{"formula": "clean aluminum (111) surface", "case": "ordered monolayer of the alcohol C8H18O (R-OH → RO* + ½ H2, R = octyl), molecules packed at 3.63 per nm², 1 to a cell", "xc": "rev-vdW-DF2", "remark": "not checked against measurements", "work function of the bare surface [eV]": 4.25}
{"formula": "pristine RuO₂(110)", "case": "ordered monolayer of the thiol C12H26S (R-SH → RS* + H*, R = dodecyl, H* on a surface anion), molecules packed at 5.1 per nm², 2 to a cell", "xc": "r2SCAN+rVV10 on rev-vdW-DF2 geometries", "remark": "not checked against measurements; r2SCAN+rVV10's magnetism here may be an artefact", "work function of the bare surface [eV]": 5.60}
{"formula": "bare Pt(111)", "case": "ordered monolayer of the phosphonic acid C4H11O3P (R-PO(OH)2 → RPO3H* + ½ H2, R = butyl), 5 molecules per nm², 1 per cell", "xc": "BEEF-vdW on rev-vdW-DF2 geometries", "remark": "not checked against measurements", "work function of the bare surface [eV]": 5.92}
{"formula": "clean iridium (111) surface", "case": "ordered monolayer of the carboxylic acid C5H10O2 (R-COOH → RCOO* + ½ H2, R = butyl), molecules packed at 3.93 per nm², 1 to a cell", "xc": "optB88-vdW on rev-vdW-DF2 geometries", "remark": "not checked against measurements; noisy by about 0.05 eV", "work function of the bare surface [eV]": 5.77}